With PBEsol on r²SCAN+rVV10 geometries, we obtain for a free-standing (101) film of 4 cation layers cut from anatase (I41/amd) TiO2 (2×1 cell, with 2 H2O taken up on each face per 39 Å² cell) (remark: not checked against measurements; sensitive to the arrangement of H) an unsigned vacuum potential jump ΔV_vac between opposite faces of 0.01 eV.